Calculations on TiNiGe half-Heusler with DFT (LDA) yield a bulk modulus B<sub>0</sub> of 173 GPa.
Calculations on Zn<sub>2</sub>SSe (P3m1, no. 156) with HSE06@PBE yield a theoretical energy gap of 2.64 eV.
Calculations on cubic lithium antimonide (+0.8% strain applied along the [110] axis) with DFT-PBEsol yield a mass density of 3.452 g/cm3, a ⟨d<sub>NN</sub>⟩ of 2.809 Å, a smallest first-neighbour distance of antimony of 2.809 Å, a largest Sb–ligand distance in the first coordination shell of 2.819 Å and an average transverse strain of -0.145 %. Experiment gives unstrained Li3Sb (β, Fm-3m) a density of 3.29 g/cm³.
Calculations on HfSiC<sub>2</sub> (P-4m2, no. 115) (-3% strain applied along the [100] axis) with DFT-PBE yield an E(ε) − E(0) of 10.63 meV per atom and a uniaxial tensile stress (negative in compression) of -8.435 GPa.